When SnBa2O2Te2 [P21/m, No. 11] is calculated with LAK, the formation energy is -1.89 eV/atom. We ran SOGGA on Fe3As [Pm-3n, No. 223] and found that its formation energy is -0.12 eV/atom. When PtSnZrSe6 [P3m1, No. 156] is calculated with r2SCAN+D3(BJ), the formation energy is -0.82 eV/atom. When Ba4SbTe2Cl [I4/mmm, No. 139] is calculated with GGA-PBEsol, the formation energy is -1.69 eV/atom. When GaHf6Si [P-6m2, No. 187] is calculated with TM, the formation energy is -0.31 eV/atom. We ran GGA-PBEsol on ZnAgPtPd [I4/mmm, No. 139] and found that its formation energy is -0.32 eV/atom. When MgInF5 [Immm] is calculated with DFT-LDA (remark: doubtful: it includes the strain energy of another functional's geometry), the formation energy is -3.05 eV/atom. We ran r2SCAN meta-GGA on Ba2Li4Sn2SeS5Te2 [Cm] (remark: doubtful: it includes the strain energy of another functional's geometry) and found that its formation energy is -1.32 eV/atom.